Task: estimate the r²SCAN result for HfSc [P-6m2].
Answer: energy of formation 0.04 eV per atom